Computed values

When a (010)-oriented surface of Rb$_2$Ga$_2$O$_7$B$_2$ (P2$_1$/c) (O-terminated, with 2 O beneath) is calculated with DFT (r2SCAN), the filled surface states above valence top is 1.72 eV and the tensile surface stress averaged over directions is -0.1 N/m.
When Si on Al's site in InAlSb2 (P-4m2) is calculated with r2SCAN+rVV10 with HSE06 band edges, the zero phonon line (hole capture at charge 0) is 1.05 eV, the relaxation energy (hole capture at charge 0) is 0.11 eV, the mean phonon energy (hole capture at charge 0) is 24 meV, the lower bound on the Huang Rhys factor (hole capture at charge 0) is 4.8, the classical barrier to nonradiative capture (hole capture at charge 0) is 1.94 eV and the emission peak if radiative (hole capture at charge 0) is 0.93 eV.
We ran DD-RSH-CAM on K on Ba's site in Ba2Si5N8 (Pmn21) (site 2a at 0 0.14 0.37) (remark: further charges may be stable) and found that its transition level above valence band (0/-1) is 1.18 eV and its transition level below conduction band (0/-1) is 3.73 eV.
We ran hybrid DFT (HSE06) on interstitial Si in α-Si3N4 (P31c) and found that its transition level above valence band (0/-1) is 4.16 eV, its transition level below conduction band (0/-1) is 1.97 eV, its transition level above valence band (-1/-2) is 4.29 eV, its transition level below conduction band (-1/-2) is 1.84 eV, its transition level above valence band (-2/-4) is 6.06 eV and its transition level below conduction band (-2/-4) is 0.07 eV.